hydroxylated rutile SnO2(110) with terminal OH at 4.7 nm⁻² and bridging OH at 4.7 nm⁻², reaction O-H* + Sn(iPr)(NMe2)3 → O-Sn(iPr)(NMe2)2* + HNMe2 (first ligand exchange), surface supercell of 1.29 nm² by RPBE//r²SCAN+rVV10 (remark: r2SCAN+rVV10 missed its lab check on barriers; a barrierless path may exist; a lower path may exist; sensitive to the slab's thickness) -> ΔE‡ (from the adsorbed state) 0.09 eV, relative energy of the transition state (zero = separated reactants) 0.67 eV
m-ZrO2(-111) fluorinated to 18.0 F per nm², ligand transfer F* + HCOOH → HCOO* + HF, which hands HCOO to a top Zr atom (originally bonded to 5 F and 3 O), cell area 1.33 nm² by r²SCAN+rVV10 (remark: this method missed its lab check on barriers; the product has a lower form; the starting site has a lower form; the surface is metastable, as it has a lower form) -> overall activation barrier including product desorption (maximum energy increase from any state to a subsequent one) 1.42 eV
amorphous In-Ga-Zn oxide (In:Ga:Zn = 10:1:1), O atom (neighbours In at 2.09 Å (which has 5 O), In at 2.13 Å (5 O), In at 2.22 Å (6 O), In at 2.60 Å (6 O)), defect-free, quenched sample 6, 1 eV broadening, energy scale calibrated to ZnO's measured peak by r²SCAN with a full core hole (remark: not checked against measurements; a learned potential made the glass) -> O K-edge XANES peak height (absolute cross section, peak 1 of 3) 0.78 Mb, σ_peak (O K-edge, 2nd of 3 peaks) 0.97 Mb, peak absorption cross section σ_peak at the oxygen K edge (3rd peak out of 3) 0.98 Mb
bare monoclinic HfO2(-111), surface Hf atom (bonded to 5 O, and to O of the adsorbate; 1.0 Å below the adsorbate-free surface's top heavy atom) beside intact adsorbed acetone, coverage 0.76 per nm² by HSE06 ΔSCF on r²SCAN+rVV10 geometries (remark: its lab check passed, but had no case like this; a bond of the surface opens; less sure for a transition metal in a compound) -> hafnium 4f7/2 core-electron binding energy shift (ΔCEBE) from the same level in the substrate -0.27 eV
hafnium(IV) silicate [I4_1/amd], antisite Si on the Hf sublattice (Si_Hf), spin-polarized, total moment 0 μB at charge state 0 and 1 μB at charge state -1 by DFT-HSE06 (remark: other motions may carry the capture; such barriers missed their lab check, and real ones can be far lower) -> Marcus hole-capture barrier, q = -1 1.17 eV
Cr adatom at a close-packed Cu(100) step by RPBE (remark: the same calculation in r2SCAN+rVV10 missed its lab check on barriers) -> energy barrier for adatom hops across the upper terrace 0.370 eV, diffusion barrier for hopping along the lower step edge 0.233 eV, downhill hopping barrier across the step, from the upper edge 0.643 eV, ES barrier for descent by hopping, E_saddle(step) − E_saddle(terrace) 0.327 eV, exchange barrier for interlayer transport down the step, measured from the upper-edge site 0.505 eV, ΔEES for the exchange mechanism, ETS(descent) − ETS(terrace) 0.190 eV
surface-hydroxylated bixbyite-structured In2O3(111) bearing 3.4 bridge-bonded OH per nm², surface O atom (bonded to H and In, and to Mg of the adsorbate; 0.7 Å above the adsorbate-free surface's top heavy atom) beside the adsorbed product of the step O-H* + MgCp2 → O-Mg(C5H5)* + CpH, coverage 0.56 × 10¹⁴ cm⁻² by r²SCAN+rVV10 (remark: the product may have lower forms) -> d(O–H) 0.96 Å, d(O–In) 2.17 Å, oxygen–magnesium bond distance to the adsorbate 1.95 Å
2.0 HBr nm⁻² on initially bare Si(111) with the (2×2) adatom–rest-atom reconstruction, reaction HBr(g) → HBr(surface, split or whole), cell area 1.53 nm² by HSE06//r²SCAN+rVV10 (remark: r2SCAN+rVV10 missed its lab check on metals; a rebuilt layer, which a real surface needn't reach) -> avg. reaction energy, zero to current coverage -2.97 eV, average reaction energy from 0.7 per nm² to this coverage -2.93 eV